{"formula": "SiH₃(ads) → SiH₂(ads) + H(ads) on Si-terminated tetragonal MoSi₂(112)", "xc": "RPBE//rev-vdW-DF2", "remark": "the saddle has no imaginary mode on a rigid slab", "activation barrier from the adsorbed reactant [eV]": 0.49}
{"formula": "H-transfer step from adsorbed CH₂CHO to the Mo(110) surface, CH₂CHO* → CH₂CO* + H*", "xc": "RPBE//rev-vdW-DF2", "activation barrier from the adsorbed reactant [eV]": 0.56}
{"formula": "the reaction CH2C(C)CCH* → CH2CC* + CHC* on Ru/Si-terminated CsCl-type RuSi(110)", "xc": "rev-vdW-DF2", "remark": "this method missed its lab check", "activation barrier from the adsorbed reactant [eV]": 1.27}
{"formula": "CH₂CNHC* → CH₂CNC* + H* on Co/Si-terminated CoSi(100)", "xc": "optB88-vdW//rev-vdW-DF2", "remark": "the same calculation in rev-vdW-DF2 missed its lab check", "activation barrier from the adsorbed reactant [eV]": 1.40}